{"formula": "YSi2", "sg": "#191", "case": "substitutional Re impurity at the Y site, doped with 25% rhenium", "xc": "DFT-LDA", "electronic density of states near the Fermi level (within about 0.4 eV) [states/eV per atom]": 0.429}
{"formula": "Ti5VAu2", "sg": "P-4m2", "case": "neutral Au vacancy, 32-atom cell, from the pure elements", "xc": "SevenNet-l3i5 (machine-learned potential)", "E_form [eV]": 3.16}
{"formula": "Pt2Ni6Ge3Si5", "sg": "#6", "case": "neutral Ni monovacancy (site 4 of 6), 32-atom supercell", "xc": "r2SCAN meta-GGA", "electronic density of states near the Fermi level (within about 0.4 eV) [states/eV per atom]": 0.311}
{"formula": "Sn3Ge7Si2", "sg": "#156", "case": "substitutional Sb impurity at the Sn site (next to 1 Ge and 3 Sn), 1 out of 9", "xc": "DFT-LDA", "electronic density of states near the Fermi level (within about 0.4 eV) [states/eV per atom]": 0.222}
{"formula": "La2NiRuO6", "sg": "P21/c", "case": "(010) surface, 8.5 Å film", "xc": "HSE06 hybrid DFT", "theoretical electronic band gap [eV]": 1.93}
{"formula": "MgHfO3 (10-11) surface", "sg": "#148", "case": "slab thickness = 17.5 Å", "xc": "HSEsol", "ionization potential [eV]": 7.37}
{"formula": "Ba2CuWO6", "sg": "#139", "case": "neutral O monovacancy (6-fold site), 30-atom supercell, referenced to the pure elements", "xc": "DFT (PBEsol)", "E_form [eV]": 2.54}
{"formula": "La3MoO6", "sg": "#148", "case": "neutral Cu at an interstitial site, 40-atom supercell, referenced to the pure elements", "xc": "r2SCAN meta-GGA", "remark": "not the ground state; doubtful: two programs disagree under PBEsol", "E_form [eV]": 3.19}
{"formula": "Hf2ZrS4Se2", "case": "two-dimensional crystal", "xc": "r2SCAN+D3(BJ)-ATM", "CBM depth below vacuum [eV]": 5.06}
{"formula": "IrZn2Ge (0001) surface", "sg": "#194", "case": "slab thickness = 16.4 Å", "xc": "HISS", "remark": "doubtful: it includes the strain energy of another functional's geometry", "γ_surf [J/m^2]": 1.18}
{"formula": "KCuH2", "sg": "#122", "xc": "AM05", "bulk elastic modulus [GPa]": 32}
{"formula": "Ga2Te5", "sg": "#36", "case": "two-dimensional crystal, 1L", "xc": "PBEsol+D3", "ionization potential [eV]": 4.79}
{"formula": "La2Ir4AsP3", "sg": "P-4m2", "case": "Si substituting for As, 1 in 4", "xc": "r2SCAN+SOC", "electronic density of states near the Fermi level (within about 0.4 eV) [states/eV per atom]": 0.436}
{"formula": "Ta4NbVN6", "sg": "#174", "case": "neutral vanadium on the Ta site (site 1 of 3), 36-atom supercell, referenced to the pure elements", "xc": "SG4", "remark": "doubtful: it includes the strain energy of another functional's geometry", "E_form [eV]": 0.46}
{"formula": "TiMoSi", "sg": "#62", "xc": "r2SCAN meta-GGA", "volume per atom [Å^3/atom]": 15.1}
{"formula": "MnAu8Cu2", "sg": "#12", "xc": "r2SCAN meta-GGA", "ΔE_f [eV per atom]": -0.10}